compound, symmetry, system, functional, remark, result, measured
(11-20)-oriented Cd1 S2 Se1 Zn2 surface, "R3m, No. 160", 3.9 Å thin film, hybrid DFT (HSE06), -, calculated min. direct gap 3.617 eV, -
Ge4 Mo3 Ru1, "R3, No. 146", -, LAK, -, density of states within about 0.4 eV of the Fermi energy 0.703 states/eV per atom, -
C7 Mo2 W5, "P-6m2, No. 187", "substitutional Zr on the W site (site 1 of 3), 20% Zr-doped", DFT (r2SCAN), -, density of states within about 0.4 eV of the Fermi energy 0.288 states/eV per atom, -
hexagonal HoH3O3, -, -, DFT (r2SCAN), doubtful, calculated max. energy gap near EF 1.721 eV, -
Ag1 Ca1 Cu1 Si2, -, "(100) surface slab, ~8 Å thick, outermost Ag replaced by Pd", DFT (PBEsol), -, calculated band-gap energy 0.00 eV, -
(110)-oriented Co1 Fe2 Mn1 Ni2 surface, "P4/mmm, No. 123", 5.2 Å thin film, MEAM (force field), -, surface energy γ 2.02 J m⁻², -
MgLaNi2As2, P-3m1, "(11-20) surface, 8.2 Å film", DFT (r2SCAN), -, work function Φ 3.77 eV, -
Bi1 Ti3, "Pm-3n, No. 223", "substitutional Mg on the Bi site, 1 out of 8", r²SCAN-L, -, substitution energy E_sub 1.20 eV, -
Hg1 Mg1 Te2, "Pmn2_1, No. 31", "substitutional Ag on the Hg site, 1 out of 8", DFT (r2SCAN), -, a-axis lattice constant 4.601 Å; lattice constant b 9.168 Å; c 6.513 Å; average distance from the dopant site to its 4 nearest neighbors 2.774 Å; ΔV_atom/V_atom -0.767 %, -
Sc4Ir3, R-3m, "La substituting for Sc (7-fold site), 1 in 16", DFT (r2SCAN), -, a-axis lattice constant 4.562 Å; c 22.14 Å; average distance from the dopant site to its 7 nearest neighbors 2.888 Å; ΔV_atom/V_atom 2.187 %, -
Cd3 Hg1 Te4, "Cm, No. 8", -, hybrid DFT (HSE06), -, calculated band-gap energy 1.00 eV, "Cd0.75Hg0.25Te (alloy, F-43m): optical gap = 1.03 eV (film, electrodeposited, annealed at 300 C, optical absorption)"
Ni3Al2, Fdd2, "Pt substituting for Ni (site 1 of 2), 1 in 18", BEEF-vdW, -, density of states within about 0.4 eV of the Fermi energy 0.611 states/eV per atom, -